Simulation summary

Q: What does r2SCAN+U give for B2FeHfO6 (P-1, triclinic)?
A: The calculated electronic band gap is 3.30 eV.

Task: estimate the DFT-HSE06 result for γ-uranyl hydroxide.
Answer: calculated electronic band gap 4.65 eV

Task: estimate the DFT-HSE06 result for ZrTi2N3I3 (Pmmn).
Answer: calculated electronic band gap 1.11 eV

Task: estimate the DFT-r2SCAN result for LuPbPd (P63mc, hexagonal).
Answer: magnetization M 0.00 Bohr magnetons per atom

Task: estimate the DFT-r2SCAN result for Br4I2K2Pd (Imm2, orthorhombic).
Answer: calculated minimum direct band gap 0.21 eV

Q: What does r2SCAN+rVV10 give for ClHfI (C2/m, monoclinic)?
A: The ρ is 7.17 g/cm^3, the energy relative to the most stable decomposition products is 83 meV atom⁻¹ and the cohesive energy Ec is 4.48 eV/atom.

Task: estimate the DFT-PBEsol result for BRh6Ti2 (Fm-3m, cubic).
Answer: atomic volume 13.2 A^3/atom

Q: What does r2SCAN+rVV10 give for GdInTe4Tl2 (I-42m, tetragonal)?
A: The calculated electronic band gap is 1.07 eV.